Computed values

When In₃PAs₂ (space group Imm2, No. 44) is calculated with DFT (PBE), the formation energy is -0.3 eV per atom.
When Mg (space group I4/mmm, No. 139) is calculated with DFT-LDA, the near-Fermi-level density of states (DOS, window half-width ≈ 0.2 eV) is 0.425 states/eV per atom, the C11 is 32.73 GPa, the C12 is 43.37 GPa, the C13 is 36.90 GPa, the C33 is 52.20 GPa and the C44 is 32.28 GPa.
When LiCaMg2 (space group P4/mmm) (+1.2% biaxial strain in the (001) plane) is calculated with MACE-MPA-0 (machine-learned potential), the elastic strain energy is 0.591 meV/atom and the mean in-plane stress σ_∥ (positive = tensile) is 0.306 GPa.
We ran PET-OMat-S (machine-learned potential) on Ca₆N₂SbAs (space group Fm3̄m, No. 225) (-1.2% biaxial strain in the (110) plane) and found that its elastic strain energy is 2.953 meV/atom and its mean in-plane stress σ_∥ (positive = tensile) is -1.790 GPa.
When TaNb₂C₃ (space group P3̄m1, No. 164) is calculated with PET-OMAD-S (machine-learned potential), the B_0 is 282 GPa.
When GdScO₃ (space group Pnma, No. 62) (-0.8% uniaxial strain along [010]) is calculated with rigid-ion Morse (force field), the elastic strain energy is 0.524 meV/atom and the uniaxial normal stress (compression negative) is -1.680 GPa.
When SnGeSi2O8 (space group Cmmm) (-1.6% biaxial strain in the (001) plane) is calculated with HSE03, the calculated smallest direct gap is 4.014 eV.
We ran DFT (PBEsol) on NbWMo (space group P3m1, No. 156) (-1% biaxial strain in the (0001) plane) and found that its average volume per atom is 16 Å^3/atom.